| compound | space group | case | method | remark | result |
|---|---|---|---|---|---|
| In-doped wurtzite Al₀.₇₅Sc₀.₂₅N with In on 16.7% of cation sites | - | fully relaxed, single Al₂₈Sc₁₂In₈N₄₈ SQS, single domain | r²SCAN | not checked against measurements | e33 piezoelectric coefficient 1.87 C/m²; e31 piezoelectric coefficient -0.64 C/m²; e15 piezoelectric coefficient -0.30 C/m²; e31,f -1.55 C/m² |
| a single Ru adatom on Mo(110) with Al in a quarter of its top layer | - | - | GGA-PBEsol | not checked against measurements; the added element's arrangement is assumed | lowest hopping diffusion barrier 1.014 eV |
| non-crystalline In–Ga–Zn oxide with [In]:[Ga]:[Zn] = 5:1:3 | - | In atom (bonded to 5 O; 3.88 Å from the defect) at interstitial H (charge -1; as a hydroxyl; nearest metals Zn at 2.4 Å, In at 2.6 Å, In at 2.7 Å, In at 2.7 Å and In at 2.8 Å) | LAK on r2SCAN geometries | such values missed their lab check, which had only other elements; a learned potential made the glass; it may ionize in a larger cell; metals trap two of the electrons, and in HSE06 such forms are almost never as stable as charge +1 | indium-115 quadrupolar coupling C_Q 168 MHz |
| monoclinic HfO2 | P21/c | As on O's site, on the O site with 3 Hf neighbours at a mean 2.08 Å, net spin 0 μB at charge +3 and 1 μB at charge +2, in a metastable form at charge +3 | DD-r2SCAN | it has rearranged away from the named sites; one charge is never the lowest (negative U); such barriers missed their lab check, and real ones can be far lower | ΔE_b for electron capture, q = +3 (classical, from potential energy curves along the configuration coordinate) 1.68 eV; E_b (Marcus), electron capture, q = +3 0.51 eV |
| gaseous Ir(OH) | - | name: hydroxoiridium | PBE0-D3(BJ)//ωB97X-D3(BJ) | not checked against measurements; a ground state's spin is unsure; not a one-electron transition, so may not be a spectrum's first strong band | vertical detachment energy (VDE) of the anion 1.40 eV |
| tetragonal-phase (P4mm) BaTiO₃(001) with RuO₂-terminated SrRuO₃(001) top and bottom contacts shorted together | - | 17 cation layers, BaO-terminated, -1% biaxial strain, cubic perovskite SrRuO₃ strained to match the film, abrupt interfaces, single domain | RPBE on r2SCAN+rVV10 geometries | not checked against measurements; sensitive to spin; a band edge is near the Fermi level in r2SCAN+rVV10, so carriers may spill into the film | out-of-plane E-field in the film (negative if depolarizing) -2.8 MV/cm |
| anatase TiO2 with 2 Sc for Ti and 1 O vacancy in 12 formula units | - | lowest arrangement found, stress-free, space group P1, the ideal anatase cell's axes a ≤ b | GGA-PBEsol | not checked against measurements; includes local shifts around the defects | mean Ti polar displacement along the a axis 0.010 Å; mean Ti polar displacement along the b axis 0.007 Å; average c-axis polar displacement of titanium atoms 0.013 Å |
| the Al adatom on Al/Ni-terminated CsCl-type NiAl(110) | - | ideal cut | r²SCAN | this method missed its lab check on pure metals' adatoms | diffusion barrier E_m along [001] 0.39 eV; activation energy for diffusion along [001] (formation + migration), stoichiometric crystal at 300 °C 1.65 eV; migration energy E_m for motion across [001] 0.59 eV; diffusion activation energy Q = E_f + E_m across [001], stoichiometric crystal at 300 °C 1.85 eV |
| vacancy-compensated Al-doped Hf₀.₅Zr₀.₅O₂ (monoclinic, P21/c) with 6.25% Al on cation sites and 1.56% vacancies on O sites | - | stress-free, Hf₁₅Zr₁₅Al₂O₆₃ SQS supercell, one configuration | r2SCAN+rVV10 | - | ρ 7.704 g cm⁻³; effective frequency of the polar phonons 349 1/cm |
| zinc-blende GaAs | - | point defect Cl(As) | r2SCAN with HSE06 band edges | - | highest stable charge state 2 e; minimum stable charge q_min 0.00 e |
| bare Cu(111) | - | full inhibitor layer of (diethylamino)trimethylsilane (bound by SiMe3(NEt2) → SiC7H18N* + ½ H2), 1.48 nm² cell, 1.3 molecules per nm² | r2SCAN+rVV10 | the full layer is unfavourable at 200 °C and 100 Pa; this layer may not form | mean d_C-Cu at the adsorbate-surface interface 2.19 Å; mean q_B of the largest adsorbed fragment of each molecule 0.23 e; change in cell dipole moment relative to the uninhibited surface, positive with the positive end outward 1.61 e Å |
| Pb₃Zr₅Te | P6₃/mcm | crystal structure from r2SCAN | HSE | - | ⟨v_F⟩ 4.52 ×10⁵ m/s |